Simulation summary

Within HSE06+D3(BJ), arsenic nitride in No. 12 is found to have a calculated bandgap energy of 2.28 eV.

AlGa<sub>3</sub>P<sub>3</sub>Sb in No. 156 was studied in PET-MAD-S 1.6 (machine-learned potential), where its bulk modulus equals 70 GPa.

Within PET-OMAD-S (machine-learned potential), Nb3Au in Pm-3n is found to have a formation energy per atom of -0.14 eV/atom.

Within DFT (PBEsol), La<sub>2</sub>OTeS in No. 46 is found to have an orientationally averaged effective hole mass (harmonic average) of 0.600 m_0, a VRH shear modulus G of 20.49 GPa, a Young's modulus (Voigt–Reuss–Hill average) of 56.06 GPa, a maximum phonon frequency at Γ (simulation cell) of 442.5 cm-1, an excess enthalpy over a mechanical mixture of Ibam La<sub>2</sub>OS<sub>2</sub> and Ibam La<sub>2</sub>OTe<sub>2</sub> of 59.43 meV per atom and a Poisson's ratio from the Hill-averaged bulk and shear moduli of 0.368.

SnPb<sub>2</sub>CGe<sub>2</sub> in No. 119 was studied in hybrid DFT (HSE06) (remark: without LO-TO splitting), where its top zone-centre optical mode equals 434 cm-1.

Al<sub>4</sub>S<sub>4</sub>IClBr<sub>2</sub> in No. 1 was studied in r2SCAN+D3(BJ), where its maximum phonon frequency at Γ (simulation cell) equals 555.5 cm-1 and its excess enthalpy over a mechanical mixture of Cm Al<sub>2</sub>S<sub>2</sub>ClBr and Cm Al<sub>2</sub>S<sub>2</sub>IBr equals -1.217 meV per atom.

Within vdW-DF2, CsInS<sub>2</sub> in No. 166 is found to have a bulk modulus of 37 GPa.

Within GFN1-xTB (tight binding), Sn<sub>7</sub>Si<sub>3</sub> in No. 160 is found to have an elastic modulus C<sub>44</sub> of 17.08 GPa, a Poisson's ratio from the Hill-averaged bulk and shear moduli of 0.369, an empirical-model Hv of 2.633 GPa, a polycrystalline longitudinal elastic wave velocity v<sub>l</sub> of 4.082 km/s, a polycrystalline transverse sound velocity of 1.857 km/s and a Debye temperature derived from elastic moduli of 200.5 K.

Within DFT (r2SCAN), MgZnTe<sub>2</sub> in No. 31 is found to have a mass density of 4.597 g/cc, a nearest-neighbor distance averaged over all atoms of 2.688 Å, a unit-cell edge length a of 4.426 Å, a length of lattice vector b of 7.755 Å, a c lattice constant of 7.258 Å and an average nearest-neighbor distance at the 4-coordinate Zn site of 2.672 Å.

CdZnTe<sub>2</sub> in No. 25 ((001) plane strained biaxially by +2%) was studied in hybrid DFT (HSE06), where its calculated bandgap energy equals 1.66 eV.

CdI2-type silicon disulfide (uniaxial [11-20] strain of +2.25%) was studied in r2SCAN+D3(BJ), where its wavenumber of the lowest-lying optical phonon at the Brillouin zone centre (negative if imaginary) equals 236.3 cm-1.

Within HSEsol, Pt<sub>5</sub>S<sub>3</sub>Se<sub>5</sub>Te<sub>2</sub> in No. 156 is found to have an electronic density of states near the Fermi level (within about 0.4 eV) of 0.154 states/eV per atom.

TaNb5N10 in Cm was studied in DFT (PBEsol), where its formation energy per atom equals -1.00 eV/atom.

Mg2ZnCdSe4 in Cm was studied in hybrid DFT (HSE06), where its orientationally averaged effective hole mass (harmonic average) equals 0.466 m_0, its VRH shear modulus G equals 19.17 GPa, its Young's modulus (Voigt–Reuss–Hill average) equals 51.19 GPa, its maximum phonon frequency at Γ (simulation cell) equals 295.0 cm-1, its excess enthalpy over a mechanical mixture of Cm MgCdSe<sub>2</sub> and Cm MgZnSe<sub>2</sub> equals 5.693 meV per atom and its Poisson's ratio from the Hill-averaged bulk and shear moduli equals 0.335.

Within WC, TaNbGe in No. 69 (+2% axial strain along [001] at fixed cross-section) is found to have an electronic density of states near the Fermi level (within about 0.2 eV) of 0.686 states/eV per atom.

V<sub>3</sub>Zn<sub>6</sub>Al<sub>2</sub>Ga in No. 12 (2 GPa) was studied in hybrid DFT (HSE06), where its average volume per atom equals 13.7 Å³ per atom.

LaRhPdAu in No. 47 was studied in DFT (PBEsol), where its ρ(300 K) equals 13.5 micro-ohm cm.

Within DFT (PBEsol), CoGe in Pnma (-1% biaxial strain in the (010) plane) is found to have an electronic density of states near the Fermi level (within about 0.2 eV) of 0.824 states/eV per atom, a strain energy of 1.453 meV per atom and a mean in-plane stress σ<sub>∥</sub> (positive = tensile) of -1.499 GPa.

Within DFT (PBEsol), two-layer pseudowollastonite (calcium metasilicate) (uniaxial [001] strain of +2.4%) is found to have a wavenumber of the lowest-lying optical phonon at the Brillouin zone centre (negative if imaginary) of 68.91 cm-1, a one-third of the trace of the high-frequency dielectric tensor of 2.913 and a direction-averaged n(0) of 1.707. Experiment gives unstrained CaSiO3 (pseudowollastonite, C2/c) a refractive index of 1.611 (at 589 nm).

InGa<sub>2</sub>P<sub>2</sub>As in No. 119 was studied in DFT (PBEsol), where its average electron effective mass equals 0.06 m_0.

Pb4Sn2S2Te3Se in C2 was studied in PET-OMat-S (machine-learned potential), where its formation energy per atom equals -0.42 eV/atom.

Within DFT (r2SCAN), Na<sub>3</sub>TaSeS<sub>3</sub> in No. 8 is found to have a calculated bandgap energy of 2.90 eV.

Within DFT (PBEsol), ZnAlAsS in No. 160 is found to have an elastic modulus C<sub>13</sub> of 40.35 GPa, an elastic modulus C<sub>33</sub> of 141.3 GPa, an elastic modulus C<sub>44</sub> of 32.29 GPa, a Poisson's ratio from the Hill-averaged bulk and shear moduli of 0.283, a polycrystalline longitudinal elastic wave velocity v<sub>l</sub> of 5.572 km/s and a polycrystalline transverse sound velocity of 3.064 km/s.

Within MACE-MPA-0+D3(BJ) (machine-learned potential), K<sub>2</sub>BaMo<sub>2</sub>O<sub>8</sub> in No. 166 (+2% axial strain along [1-100] at fixed cross-section) is found to have a strain energy of 0.947 meV per atom and a σ (uniaxial, tension positive) of 0.814 GPa.